Computed values

| crystal | system | theory | remark | base-10 logarithm of the rate constant for desorption of the intact molecule in s⁻¹ at 150 °C | base-10 logarithm of the rate constant for desorption of the intact molecule in s⁻¹ at 250 °C |
|---|---|---|---|---|---|
| bare TiN(100) | HfCl4 adsorbed on a full inhibitor layer of butanal (bound by butanal → C4H7O* + ½ H2; 5.6 per nm²), less one molecule per cell,, 1.78 nm² cell | transition-state theory on optB88-vdW//r²SCAN+rVV10 | not checked against measurements; it binds more strongly between the inhibitors; with estimated vibrations | 11.9 | 12.8 |